First-principles data

r2SCAN predicts that an O vacancy near the interface of a-Al2O3 on In2O3(001) in the bixbyite (Ia-3) structure (0.0 Å into the bixbyite In2O3 from interface 1, at a site bonded to 1 Al + 2 In) (remark: one site in one model; not converged with the cell's size; the same calculation in HSE06 missed its lab check) has a thermodynamic charge transition level ε(+2/0) above the valence-band maximum of bixbyite In2O3 of 1.48 eV.